intermetallic Mg₂IrAu (I4/mmm), recoil-free γ-ray resonance absorption by gold-197
functional: r2SCAN
QS(Au): 2.44 mm/s
electric field gradient Vzz at Au: 23.0 ×10²¹ V/m²
η of the EFG at Au: 0.00